First-principles data

[PBEsol] BaSr3Te4 [#65]: enthalpy of formation = -1.75 eV atom⁻¹
[r2SCAN+SOC] Ga5P2As2Sb [#160]: enthalpy of formation = -0.39 eV atom⁻¹
[SCAN] Ca3In2Al [#123] (remark: doubtful: it includes the strain energy of another functional's geometry): enthalpy of formation = -0.49 eV atom⁻¹
[r²SCAN] ZrMoS4 [#6] (remark: doubtful: it includes the strain energy of another functional's geometry): enthalpy of formation = -1.17 eV atom⁻¹